First-principles data

When an O atom (bonded to 1 In and 3 Zn; 3.11 Å from the defect) at an O vacancy holding one H (charge -1; as H on metal; the missing O was bonded to 2 In and 2 Zn; nearest metals Zn at 2.1 Å, In at 2.2 Å, In at 2.3 Å, Zn at 2.3 Å and Ga at 3.4 Å) in low-density non-crystalline InGaZnO4 (mass density 5.24 g/cm³) is calculated with LAK on r²SCAN geometries (remark: such values missed their lab check; a learned potential made the glass; it may ionize in a larger cell; metals trap two of the electrons, and in HSE06 such forms are almost never as stable as charge +1), the C_Q(¹⁷O) is 1.97 MHz.